Simulation summary

r²SCAN ΔSCF predicts that an O atom (of a hydroxyl; neighbours Zn at 2.00 Å (which has 4 O), Zn at 2.06 Å (4 O), Zn at 2.11 Å (4 O); H at 0.987 Å; 0.99 Å from the defect) at interstitial H (charge +1; as a hydroxyl; nearest metals Zn at 2.4 Å, Zn at 2.4 Å, Zn at 2.7 Å, In at 2.8 Å and Ga at 2.9 Å) in amorphous InGaZnO4 of low density (5.24 g/cm³) (remark: a learned potential made the glass; includes a lasting rearrangement of the glass; without the cell's charged background, about 0.2 eV higher per unit of positive charge) has a ΔE_B(O 1s) with respect to the pristine-film O average of 0.90 eV.

r²SCAN+rVV10 predicts that a single P atom adsorbed on monolayer 1T-HfS2 (remark: not checked against measurements) has an adatom adsorption energy E_ads (gas-phase atom as zero, negative if bound) of -1.166 eV.

rev-vdW-DF2//r²SCAN+rVV10 gives the removal of one surface atom as LaF3(g) on rearranged form of hydroxylated hexagonal La2O3(0001), with OH, after adsorbing 6.7 HF per nm² (1.20 nm² cell) (remark: not checked against measurements; a rebuilt layer, which a real surface needn't reach; an upper bound) an energy cost of removal at the easiest site found, with any ligands abstracted from the surface of 4.73 eV.

TASK on r²SCAN+rVV10 geometries predicts that an MFM capacitor at V = 0 (film: Pca21 ZrO2 (001), both electrodes: Mo (110)) (8 cation planes thick, bcc Mo strained to fit the film, abrupt single-domain model, polarization counted from cubic fluorite, with 1/2 O added for each outermost cation at its top interface, polarized away from the top interface) (remark: not checked against measurements) has a top-contact Schottky barrier for electrons minus that of the stoichiometric contact of -0.15 eV.